DFT results

[r2SCAN on r2SCAN+rVV10 geometries] Ru(0001)-(2×2) with 0.25 ML of O in hcp sites, surface Ru atom (bonded to O and 9 Ru, and to Cl of the adsorbate; 1.1 Å below the adsorbate-free surface's top heavy atom; one of 3 alike) beside the adsorbed product of the step TiCl4 → TiCl3* + Cl*, adsorbate coverage of 0.99 per nm² (remark: the product may have lower forms): Bader charge of Ru (ground state) = 0.36 e, Bader charge of Ru (with the core hole, counting its charge) = 0.03 e, range of the initial-state Ru 3d5/2 shifts over the like atoms (highest less lowest) = 0.26 eV